The $\mathrm{P_{N}}$-$\mathrm{As_{N}}$ associate in gallium nitride (GaN) (charge +1, spin 1/2, about C1 symmetry, nucleus: Ga with 3 N at 1.92 to 1.93 Å and 1 P at 2.28 Å, 5.04 Å from the atom with the most spin) was studied in HSE, where its ⁶⁹Ga quadrupole coupling constant equals 23.5 MHz, its asymmetry parameter of the electric-field-gradient (EFG) tensor equals 0.07, its net unpaired spin inside the atomic Voronoi polyhedron equals 0.055 electrons, its N$_{s}$↑ − N$_{s}$↓ in the atom's PAW sphere equals 0.005 electrons, its PAW-sphere p spin population of the atom equals 0.030 electrons and its d contribution to the site's PAW-sphere spin magnetisation equals 0.010 electrons.